Calculated properties

With DFT-HSE06, we obtain for a pair made of an Al-on-Zn substitution and a N-on-O substitution in ZnO (lowest-energy configuration for each charge state) (remark: the pair may not be bound; not checked against measurements) a lowest eigenvalue of the elastic dipole tensor in charge state +1, with the Fermi level at the VBM (positive for lattice expansion) of -3.5 eV, a middle principal elastic dipole moment at charge +1, Fermi level at VBM (sign convention: positive expands the crystal) of 0.8 eV and a largest eigenvalue of the defect force-dipole tensor at charge +1, with the Fermi level at the valence band edge (positive when the defect expands the lattice) of 1.1 eV. With DFT-r2SCAN, we obtain for a pair made of an Al-on-Ge substitution and an Al-on-Ge substitution in α-quartz GeO2 [#152] (lowest-energy configuration for each charge state) (remark: the pair may not be bound; not checked against measurements) a lowest eigenvalue of the elastic dipole tensor in charge state -2, with the Fermi level at the VBM (positive for lattice expansion) of -2.1 eV, a middle principal elastic dipole moment at charge -2, Fermi level at VBM (sign convention: positive expands the crystal) of 1.2 eV and a largest eigenvalue of the defect force-dipole tensor at charge -2, with the Fermi level at the valence band edge (positive when the defect expands the lattice) of 1.8 eV. Calculations on a pair made of a Se-on-P substitution and an In vacancy in InP (lowest-energy configuration for each charge state) with DD-r2SCAN (remark: the spin is unsure) yield a minimum principal component of the elastic dipole tensor for q = 0 (positive = expansive) of -3.1 eV, an intermediate eigenvalue of the elastic dipole tensor in charge state 0 (positive for lattice expansion) of -3.1 eV and a largest eigenvalue of the defect force-dipole tensor at charge 0 (positive when the defect expands the lattice) of 0.5 eV. With DFT-r2SCAN, we obtain for a pair made of a Sn-on-Si substitution and Na in an interstitial position in alpha-quartz SiO2 [#154] (lowest-energy configuration for each charge state) (remark: the supercell may bias an open shell's anisotropy; depends on the cell's size; not checked against measurements) a minimum principal component of the elastic dipole tensor for q = 0 (positive = expansive) of 3.2 eV, an intermediate eigenvalue of the elastic dipole tensor in charge state 0 (positive for lattice expansion) of 5.4 eV and a largest eigenvalue of the defect force-dipole tensor at charge 0 (positive when the defect expands the lattice) of 21.7 eV. With DD-r2SCAN, we obtain for a pair made of a Mg-on-Al substitution and a Si-on-Al substitution in α-Al2O3 (lowest-energy configuration for each charge state) (remark: the supercell may bias an open shell's anisotropy; not checked against measurements) a lowest eigenvalue of the elastic dipole tensor in charge state +1, with the Fermi level at the VBM (positive for lattice expansion) of 0.2 eV, a middle principal elastic dipole moment at charge +1, Fermi level at VBM (sign convention: positive expands the crystal) of 3.1 eV and a largest eigenvalue of the defect force-dipole tensor at charge +1, with the Fermi level at the valence band edge (positive when the defect expands the lattice) of 9.9 eV. With DFT-r2SCAN, we obtain for a pair made of a F-on-C substitution and a Si-on-C antisite defect in 4H-SiC (lowest-energy configuration for each charge state) (remark: not checked against measurements) a lowest eigenvalue of the elastic dipole tensor in charge state +1, with the Fermi level at the VBM (positive for lattice expansion) of 10.8 eV, a middle principal elastic dipole moment at charge +1, Fermi level at VBM (sign convention: positive expands the crystal) of 27.2 eV and a largest eigenvalue of the defect force-dipole tensor at charge +1, with the Fermi level at the valence band edge (positive when the defect expands the lattice) of 42.0 eV. Calculations on a pair made of a Li-on-Ga substitution and a Sn-on-Ga substitution in monoclinic Ga2O3 (lowest-energy configuration for each charge state) with DFT-r2SCAN (remark: not checked against measurements) yield a lowest eigenvalue of the elastic dipole tensor in charge state -1, with the Fermi level at the VBM (positive for lattice expansion) of 8.9 eV, a middle principal elastic dipole moment at charge -1, Fermi level at VBM (sign convention: positive expands the crystal) of 9.2 eV and a largest eigenvalue of the defect force-dipole tensor at charge -1, with the Fermi level at the valence band edge (positive when the defect expands the lattice) of 10.6 eV. With DFT-r2SCAN, we obtain for a pair made of Pt at a substitutional site and Se at a substitutional site in Si (lowest-energy configuration for each charge state) (remark: the spin is unsure) a minimum principal component of the elastic dipole tensor for q = 0 (positive = expansive) of -9.0 eV, an intermediate eigenvalue of the elastic dipole tensor in charge state 0 (positive for lattice expansion) of 5.8 eV and a largest eigenvalue of the defect force-dipole tensor at charge 0 (positive when the defect expands the lattice) of 7.5 eV. With HSEsol, we obtain for a pair made of a Nb-on-Hf substitution and an Y-on-Hf substitution in baddeleyite-type HfO2 (lowest-energy configuration for each charge state) (remark: the supercell may bias an open shell's anisotropy; not checked against measurements) a lowest eigenvalue of the elastic dipole tensor in charge state -1, with the Fermi level at the VBM (positive for lattice expansion) of 5.1 eV, a middle principal elastic dipole moment at charge -1, Fermi level at VBM (sign convention: positive expands the crystal) of 6.2 eV and a largest eigenvalue of the defect force-dipole tensor at charge -1, with the Fermi level at the valence band edge (positive when the defect expands the lattice) of 10.7 eV. Calculations on Li on Mg's site next to N on O's site in MgO [Fm-3m] (in its lowest form at each charge) with DFT-r2SCAN (remark: the supercell may bias an open shell's anisotropy; not checked against measurements) yield a minimum principal component of the elastic dipole tensor for q = 0 (positive = expansive) of -0.5 eV, an intermediate eigenvalue of the elastic dipole tensor in charge state 0 (positive for lattice expansion) of 1.9 eV and a largest eigenvalue of the defect force-dipole tensor at charge 0 (positive when the defect expands the lattice) of 6.1 eV. Calculations on a pair made of a Mg-on-Zr substitution and a Ta-on-Zr substitution in monoclinic ZrO2 [#14] (lowest-energy configuration for each charge state) with DD-r2SCAN (remark: not checked against measurements) yield a lowest eigenvalue of the elastic dipole tensor in charge state -1, with the Fermi level at the VBM (positive for lattice expansion) of -10.0 eV, a middle principal elastic dipole moment at charge -1, Fermi level at VBM (sign convention: positive expands the crystal) of -4.1 eV and a largest eigenvalue of the defect force-dipole tensor at charge -1, with the Fermi level at the valence band edge (positive when the defect expands the lattice) of -2.6 eV. With DD-r2SCAN, we obtain for a pair made of an Y-on-Zr substitution and an O vacancy in zircon (ZrSiO4) (lowest-energy configuration for each charge state) (remark: not checked against measurements) a lowest eigenvalue of the elastic dipole tensor in charge state -1, with the Fermi level at the VBM (positive for lattice expansion) of 2.9 eV, a middle principal elastic dipole moment at charge -1, Fermi level at VBM (sign convention: positive expands the crystal) of 7.8 eV and a largest eigenvalue of the defect force-dipole tensor at charge -1, with the Fermi level at the valence band edge (positive when the defect expands the lattice) of 8.5 eV. Calculations on a pair made of an Al-on-Si substitution and a B-on-Si substitution in beta-Si3N4 [#176] (lowest-energy configuration for each charge state) with DFT-HSE06 (remark: not checked against measurements) yield a minimum principal component of the elastic dipole tensor for q = 0 (positive = expansive) of -17.6 eV, an intermediate eigenvalue of the elastic dipole tensor in charge state 0 (positive for lattice expansion) of 0.6 eV and a largest eigenvalue of the defect force-dipole tensor at charge 0 (positive when the defect expands the lattice) of 13.6 eV. Calculations on a pair made of a Be-on-Ga substitution and a N vacancy in GaN (lowest-energy configuration for each charge state) with DFT-r2SCAN (remark: not checked against measurements) yield a lowest eigenvalue of the elastic dipole tensor in charge state +2, with the Fermi level at the VBM (positive for lattice expansion) of -1.8 eV, a middle principal elastic dipole moment at charge +2, Fermi level at VBM (sign convention: positive expands the crystal) of 5.2 eV and a largest eigenvalue of the defect force-dipole tensor at charge +2, with the Fermi level at the valence band edge (positive when the defect expands the lattice) of 9.3 eV. Calculations on a pair made of a Cd-on-Ga substitution and a S-on-P substitution in GaP (lowest-energy configuration for each charge state) with DFT-HSE06 (remark: not checked against measurements) yield a minimum principal component of the elastic dipole tensor for q = 0 (positive = expansive) of 4.5 eV, an intermediate eigenvalue of the elastic dipole tensor in charge state 0 (positive for lattice expansion) of 5.4 eV and a largest eigenvalue of the defect force-dipole tensor at charge 0 (positive when the defect expands the lattice) of 5.4 eV. With DD-r2SCAN, we obtain for Si on Al's site next to Te on As's site in zinc-blende AlAs [F-43m] (in its lowest form at each charge) (remark: not checked against measurements) a minimum principal component of the elastic dipole tensor for q = 0 (positive = expansive) of 2.2 eV, an intermediate eigenvalue of the elastic dipole tensor in charge state 0 (positive for lattice expansion) of 2.2 eV and a largest eigenvalue of the defect force-dipole tensor at charge 0 (positive when the defect expands the lattice) of 7.3 eV.